Simulation summary

| Compound | System | Theory | Remark | Result |
|---|---|---|---|---|
| elementary step Al(CH₃)Cl₂* + * → Al(CH₃)Cl* + Cl* on Ru(0001) | - | harmonic transition-state theory on optB88-vdW//rev-vdW-DF2 | the same calculation in rev-vdW-DF2 missed its lab check on barriers; the path may not begin at the reactant's pose; no saddle, as the path falls straight to the products | 300 °C reverse rate constant per site at unit coverages, log10(k/s⁻¹) 10.4; log10 of the reactive sticking coefficient at 300 °C 0.0 |
| the reaction cyclo[CCCHCHCH]* → CHCHCHCC* on Al-terminated RuAl(100) precovered with 5.6 Cl per nm² | 1.07 nm² cell | harmonic transition-state theory on RPBE//rev-vdW-DF2 | the surface itself rearranges; the search may have missed a lower arrangement of the layer | lg(k_rev/s⁻¹) at 300 °C 8.2 |